First-principles data

MgO6Ta2 (space group Pbcn, no. 60); DFT (r2SCAN); modulus of rigidity 84 GPa; modulus of elasticity in tension 213 GPa
Al3FeNb2 (space group P63/mmc, no. 194); DFT (r2SCAN); modulus of rigidity 110 GPa; modulus of elasticity in tension 268 GPa
Hf6MgN3S6 (space group P-31m, no. 162); DFT (r2SCAN); modulus of rigidity 65 GPa; modulus of elasticity in tension 159 GPa
SbTa3 (space group Pm-3n, no. 223); DFT (r2SCAN); modulus of rigidity 92 GPa; modulus of elasticity in tension 238 GPa
Al2Br8Pd (space group C2/m, no. 12); r2SCAN+rVV10; modulus of rigidity 5 GPa; modulus of elasticity in tension 14 GPa
SnIrBr5 (space group P21); DFT (r2SCAN); modulus of rigidity 4 GPa; modulus of elasticity in tension 11 GPa
RaPdSi (space group Pnma); DFT (r2SCAN); modulus of rigidity 18 GPa; modulus of elasticity in tension 47 GPa
MgO30Ti12Zn5 (space group P1, no. 1); DFT (r2SCAN); modulus of rigidity 69 GPa; modulus of elasticity in tension 183 GPa
Ga2GeRb (space group I4/mmm, no. 139); r2SCAN+rVV10; modulus of rigidity 10 GPa; modulus of elasticity in tension 27 GPa
CdSSeZn (space group P3m1, no. 156); DFT (r2SCAN); modulus of rigidity 22 GPa; modulus of elasticity in tension 58 GPa
NbPd3Te (space group Pmmn, no. 59); DFT (r2SCAN); modulus of rigidity 32 GPa; modulus of elasticity in tension 78 GPa
Mg15O16Sr (space group Im-3m, no. 229); DFT (r2SCAN); modulus of rigidity 120 GPa; modulus of elasticity in tension 286 GPa
PbHfS3 (space group Pnma); r2SCAN+rVV10; modulus of rigidity 40 GPa; modulus of elasticity in tension 104 GPa
HfLiS6ScZr (space group C2, no. 5); r2SCAN+rVV10; modulus of rigidity 27 GPa; modulus of elasticity in tension 67 GPa
Al3MnTiZr (space group P63mc, no. 186); DFT (r2SCAN); modulus of rigidity 88 GPa; modulus of elasticity in tension 210 GPa
Al3CoZr2 (space group R-3m, no. 166); DFT (r2SCAN); modulus of rigidity 96 GPa; modulus of elasticity in tension 229 GPa
Sc3V11C12 (space group R-3); DFT (r2SCAN); modulus of rigidity 168 GPa; modulus of elasticity in tension 400 GPa
SrZn12 (space group Fm-3c, no. 226); DFT (r2SCAN); modulus of rigidity 54 GPa; modulus of elasticity in tension 133 GPa
KLi2VS4 (space group I-42m); DFT (r2SCAN); modulus of rigidity 13 GPa; modulus of elasticity in tension 34 GPa
Ho3CoI3 (space group P21/m); DFT (r2SCAN); modulus of rigidity 17 GPa; modulus of elasticity in tension 39 GPa
Ag5Bi4S9 (space group I4/mmm, no. 139); r2SCAN+rVV10; modulus of rigidity 20 GPa; modulus of elasticity in tension 56 GPa
Hf4LiNaS12Sc2 (space group Cm, no. 8); DFT (r2SCAN); modulus of rigidity 14 GPa; modulus of elasticity in tension 37 GPa
HfSi6Ti2 (space group Cmcm, no. 63); DFT (r2SCAN); modulus of rigidity 108 GPa; modulus of elasticity in tension 256 GPa
HgIn2Se2S2 (space group F-43m); r2SCAN+rVV10; modulus of rigidity 19 GPa; modulus of elasticity in tension 52 GPa
AlSi2Y (space group P-3m1, no. 164); DFT (r2SCAN); modulus of rigidity 41 GPa; modulus of elasticity in tension 107 GPa
Fe2GaZr (space group Fm-3m, no. 225); DFT (r2SCAN); modulus of rigidity 35 GPa; modulus of elasticity in tension 96 GPa
Co16Fe7LiPSn7 (space group F-43m, no. 216); DFT (r2SCAN); modulus of rigidity 86 GPa; modulus of elasticity in tension 223 GPa
CsLiI2 (space group Cmc21); r2SCAN+rVV10; modulus of rigidity 7 GPa; modulus of elasticity in tension 17 GPa
pyrochlore Ge2O7Y2; r2SCAN+rVV10; modulus of rigidity 126 GPa; modulus of elasticity in tension 318 GPa
Al18AuBa5Pt (space group P4/nmm, no. 129); DFT (r2SCAN); modulus of rigidity 37 GPa; modulus of elasticity in tension 92 GPa
Ta7Nb12N20 (space group P63/mmc); DFT (r2SCAN); modulus of rigidity 206 GPa; modulus of elasticity in tension 510 GPa
NiPd2Te2 (space group P321, no. 150); DFT (r2SCAN); modulus of rigidity 34 GPa; modulus of elasticity in tension 91 GPa